DFT results

wollastonite-type CaGeO3, V_{O} center, most favourable growth environment for this defect, position 2i, (x, y, z) = (0.26, 0.32, 0.27) / r2SCAN with HSE06 band edges (remark: further charges may be stable) / formation energy with Fermi level in mid gap 0.45 eV
BaTaSe3(10-10) [P63/mmc], Se-terminated, with Ba beneath / r2SCAN+rVV10 / surface energy 0.38 J/m²